First-principles data

* O vacancy with added 2 H near the interface of SiO2 on the polar faces of 4H-SiC, 3.1 Å into the amorphous SiO$_2$ from interface 1, the Si face (0001) of 4H-SiC against SiO$_2$: r²SCAN (remark: one site in one model; its depth differs with its charge; the same calculation in HSE06 missed its lab check) ε(+2/0) − E$_{VBM}$, 4H-SiC 0.27 eV